Computed values

When TiGe in P3̄m1, No. 164 is calculated with r²SCAN, the density of states within about 0.2 eV of the Fermi energy is 0.828 states/eV per atom.
We ran GGA-PBEsol on W4Mo in R-3m and found that its density of states within about 0.2 eV of the Fermi energy is 0.491 states/eV per atom, its ħω_p (directional average) is 7.715 eV, its intraband plasma frequency ωp (E ∥ ab) is 7.698 eV, its ωp ∥ c is 7.750 eV, its orientationally averaged ρλ figure of merit is 7.791 10⁻¹⁶ Ω m² and its in-plane ρ0 × λ (⊥ c) is 7.812 10⁻¹⁶ Ω m².